First-principles data

Task: estimate the LAK result for TaHfC2 in C2/m.
Answer: density of states within about 0.4 eV of the Fermi energy 0.242 states/eV per atom

Q: What does rVV10 give for C₂₀H₁₆Br₄FeS₈Se₈ in P1̄, No. 2 (+1% strain along [010], no Poisson relaxation)?
A: The density of states within about 0.4 eV of the Fermi energy is 0.125 states/eV per atom, the electron spin polarization in an energy window around EF is -42.04 % and the maximum local spin moment is 3.600 Bohr magnetons.

Task: estimate the AM05 result for Hf₄Pt₄Zn₃Cd in P1̄, No. 2 ((010) biaxial strain, ε = +2.4%).
Answer: density of states within about 0.4 eV of the Fermi energy 0.446 states/eV per atom

Q: What does MS-PBEl give for ZrTi₃Se₆Te₂ in P3m1, No. 156?
A: The density of states within about 0.4 eV of the Fermi energy is 0.335 states/eV per atom.

Task: estimate the r²SCAN result for HfV₈Mo₂W in P3m1, No. 156.
Answer: density of states within about 0.4 eV of the Fermi energy 0.706 states/eV per atom

Q: What does PBEsol give for TiAlS₃ in Pnma, No. 62?
A: The density of states within about 0.4 eV of the Fermi energy is 0.521 states/eV per atom, the electron spin polarization in an energy window around EF is 78.06 % and the maximum local spin moment is 0.827 Bohr magnetons.

Q: What does PBEsol give for Co₆GaAl₅ in Cmmm, No. 65 ((001) plane strained biaxially by +1%, remaining dimensions unchanged)?
A: The density of states within about 0.4 eV of the Fermi energy is 0.535 states/eV per atom, the energy relative to the unstrained structure is 3.135 meV per atom and the direction-averaged in-plane stress σip (positive for tension) is 4.230 GPa.

Task: estimate the LDA (VWN) result for TaNiGe in Pnma, No. 62.
Answer: density of states within about 0.4 eV of the Fermi energy 0.563 states/eV per atom

Task: estimate the PBEsol result for Sc₄TeS₂ in Cmcm, No. 63.
Answer: density of states within about 0.4 eV of the Fermi energy 0.598 states/eV per atom

Q: What does PBEsol give for Al₅S₆ in C2/m, No. 12?
A: The density of states within about 0.4 eV of the Fermi energy is 0.245 states/eV per atom.

Task: estimate the HSE12 result for Li₅MnPt₆ in Immm, No. 71 (lattice fixed to that of Mg₅MnPt₆).
Answer: density of states within about 0.4 eV of the Fermi energy 0.263 states/eV per atom, electron spin polarization in an energy window around EF 0.36 % and maximum local spin moment 4.484 Bohr magnetons

Q: What does HISS give for Fe₃Pt₁₂Al in P4/mmm, No. 123 ((001) biaxial strain, ε = +1.5%)?
A: The density of states within about 0.4 eV of the Fermi energy is 0.300 states/eV per atom, the electron spin polarization in an energy window around EF is -16.54 % and the maximum local spin moment is 4.005 Bohr magnetons.

Q: What does PBEsol give for Ti₅Al₁₁ in P4mm, No. 99 (under uniaxial strain of +2.4% in the [110] direction)?
A: The density of states within about 0.4 eV of the Fermi energy is 0.488 states/eV per atom, the energy relative to the unstrained structure is 5.390 meV per atom and the σ_uniaxial (tensile > 0) is 4.671 GPa.

Task: estimate the TM result for Ta3WAs4 in P-1.
Answer: density of states within about 0.4 eV of the Fermi energy 0.409 states/eV per atom

Q: What does SG4 give for La₈Y₂Sb₂SeS₃ in C2/m, No. 12?
A: The density of states within about 0.4 eV of the Fermi energy is 1.066 states/eV per atom.

Q: What does PBEsol give for ScTaZn4 in P63mc?
A: The density of states within about 0.4 eV of the Fermi energy is 0.955 states/eV per atom, the G_Hill is 66.87 GPa, the aggregate Young's modulus Y (VRH) is 170.3 GPa, the elastic tensor component C11 is 217.3 GPa, the elastic tensor component C12 is 82.64 GPa and the elastic tensor component C13 is 77.55 GPa.